{"compound": "CuRuP", "space_group": "F-43m", "system": "on the lattice of RuPdP", "method": "BLYP", "lowest optical-branch frequency at the BZ center (negative for an imaginary mode) [cm^-1]": 163.5}
{"compound": "SnAl3Ru4", "space_group": "Pmmm", "method": "HSE06", "lowest optical-branch frequency at the BZ center (negative for an imaginary mode) [cm^-1]": 106.0}
{"compound": "Ga2O3", "space_group": "Pbcn", "method": "PBEsol", "lowest optical-branch frequency at the BZ center (negative for an imaginary mode) [cm^-1]": 135.0}
{"compound": "RuYNaH6", "space_group": "F-43m", "system": "-0.8% biaxial strain in the (111) plane", "method": "PBEsol", "lowest optical-branch frequency at the BZ center (negative for an imaginary mode) [cm^-1]": 173.8, "mean high-frequency relative permittivity": 5.560, "static refractive index n(0) averaged over directions": 2.358, "birefringence (ne − no)": -0.003}
{"compound": "AgGaSe2 (silver selenogallate)", "space_group": "R-3m", "method": "LDA", "lowest optical-branch frequency at the BZ center (negative for an imaginary mode) [cm^-1]": 74.36}
{"compound": "Mo3Sb", "space_group": "Pm-3n", "method": "PET-OMat-S (machine-learned potential)", "lowest optical-branch frequency at the BZ center (negative for an imaginary mode) [cm^-1]": 110.7}
{"compound": "Al3Pd2RuZr3", "space_group": "P-62m", "method": "PBEsol", "lowest optical-branch frequency at the BZ center (negative for an imaginary mode) [cm^-1]": 85.81, "phonon resistivity ρph perpendicular to c at room temperature [micro-ohm cm]": 96.32, "phonon contribution to the c-axis resistivity at room temperature [micro-ohm cm]": 40.66, "electron-phonon coupling constant λ": 0.516, "conduction-electron mean free path at room temperature [nm]": 2.525}
{"compound": "TiBaAs2", "space_group": "P63/mmc", "system": "+2.4% biaxial strain in the (0001) plane", "method": "PBEsol", "lowest optical-branch frequency at the BZ center (negative for an imaginary mode) [cm^-1]": 66.61}
{"compound": "CdAgNaGeSe4", "space_group": "I-4", "method": "r2SCAN", "lowest optical-branch frequency at the BZ center (negative for an imaginary mode) [cm^-1]": 28.35}
{"compound": "CuGdO2", "space_group": "P63/mmc", "system": "-3% biaxial strain in the (0001) plane, other dimensions held", "method": "MACE-MPA-0 (machine-learned potential)", "lowest optical-branch frequency at the BZ center (negative for an imaginary mode) [cm^-1]": 24.67}
{"compound": "ZnAgNaSiTe4", "space_group": "I-4", "method": "PET-OMat-S (machine-learned potential)", "lowest optical-branch frequency at the BZ center (negative for an imaginary mode) [cm^-1]": 19.80}
{"compound": "ZnBaCO3F2", "space_group": "P63/m", "method": "PBEsol", "lowest optical-branch frequency at the BZ center (negative for an imaginary mode) [cm^-1]": 65.21, "mean high-frequency relative permittivity": 3.003, "static refractive index n(0) averaged over directions": 1.733, "birefringence (ne − no)": -0.116}
{"compound": "Mo2O3 (dimolybdenum trioxide)", "space_group": "R-3c", "system": "+1.5% uniaxial strain along [11-20]", "method": "PET-MAD-S 1.6 (machine-learned potential)", "lowest optical-branch frequency at the BZ center (negative for an imaginary mode) [cm^-1]": 198.8}
{"compound": "KHgBiF6", "space_group": "P-6", "method": "SevenNet-l3i5 (machine-learned potential)", "lowest optical-branch frequency at the BZ center (negative for an imaginary mode) [cm^-1]": 12.59}
{"compound": "Ga2Fe2YC", "space_group": "P4/mmm", "system": "-1.5% biaxial strain in the (001) plane", "method": "HSE06", "lowest optical-branch frequency at the BZ center (negative for an imaginary mode) [cm^-1]": 131.1}
{"compound": "Y3Au2In", "space_group": "P4/mmm", "system": "-2% biaxial strain in the (100) plane", "method": "r2SCAN", "lowest optical-branch frequency at the BZ center (negative for an imaginary mode) [cm^-1]": 44.08}
{"compound": "Be4Te3Se", "space_group": "Amm2", "system": "+3% biaxial strain in the (010) plane", "method": "HSE06", "lowest optical-branch frequency at the BZ center (negative for an imaginary mode) [cm^-1]": 34.69}
{"compound": "SnGaTi2", "space_group": "I-4m2", "method": "optPBE-vdW", "lowest optical-branch frequency at the BZ center (negative for an imaginary mode) [cm^-1]": 121.1}
{"compound": "In3GaPSb3", "space_group": "Pm", "system": "+1.5% shear strain between [001] and [010]", "method": "SevenNet-l3i5 (machine-learned potential)", "lowest optical-branch frequency at the BZ center (negative for an imaginary mode) [cm^-1]": 29.98}
{"compound": "KNaZn2P2", "space_group": "P4mm", "method": "PET-OMat-S (machine-learned potential)", "lowest optical-branch frequency at the BZ center (negative for an imaginary mode) [cm^-1]": 98.98}
{"compound": "InSbS3", "space_group": "Cmc21", "system": "on the lattice of InAsS3", "method": "rVV10", "lowest optical-branch frequency at the BZ center (negative for an imaginary mode) [cm^-1]": 38.39}
{"compound": "Hf2S2SeTe", "space_group": "P3m1", "system": "on the lattice of Ti2S2SeTe", "method": "r2SCAN+rVV10", "lowest optical-branch frequency at the BZ center (negative for an imaginary mode) [cm^-1]": 31.51}
{"compound": "NiZr2Sb", "space_group": "Amm2", "method": "MACE-MPA-0 (machine-learned potential)", "lowest optical-branch frequency at the BZ center (negative for an imaginary mode) [cm^-1]": 91.59}
{"compound": "AgBrCl", "space_group": "P21/m", "system": "+2% uniaxial strain along [010]", "method": "rVV10", "lowest optical-branch frequency at the BZ center (negative for an imaginary mode) [cm^-1]": 30.13}
{"compound": "RbHgInF6", "space_group": "P312", "method": "HSE06", "lowest optical-branch frequency at the BZ center (negative for an imaginary mode) [cm^-1]": 49.94}
{"compound": "ScAg2Zn", "space_group": "Fm-3m", "method": "HSE06", "lowest optical-branch frequency at the BZ center (negative for an imaginary mode) [cm^-1]": 91.01}
{"compound": "Sn2ZrTe6", "space_group": "P-31m", "method": "BEEF-vdW", "remark": "doubtful: it relaxed to a cell whose proportions differ from the given one's by over 8%", "lowest optical-branch frequency at the BZ center (negative for an imaginary mode) [cm^-1]": 12.14}
{"compound": "InYTe2", "space_group": "R-3m", "method": "SOGGA", "lowest optical-branch frequency at the BZ center (negative for an imaginary mode) [cm^-1]": 62.79}
{"compound": "B6Ge", "space_group": "R-3m", "method": "r2SCAN", "lowest optical-branch frequency at the BZ center (negative for an imaginary mode) [cm^-1]": 146.5}
{"compound": "Mn2Al", "space_group": "I4/mcm", "method": "r2SCAN", "remark": "not the ground state; doubtful", "lowest optical-branch frequency at the BZ center (negative for an imaginary mode) [cm^-1]": 142.5}
{"compound": "HfBaSb2", "space_group": "R-3m", "method": "r2SCAN", "lowest optical-branch frequency at the BZ center (negative for an imaginary mode) [cm^-1]": 76.17}
{"compound": "HfSnK2Se4", "space_group": "P2/m", "system": "+2.25% shear strain between [100] and [010]", "method": "r2SCAN", "lowest optical-branch frequency at the BZ center (negative for an imaginary mode) [cm^-1]": 51.57}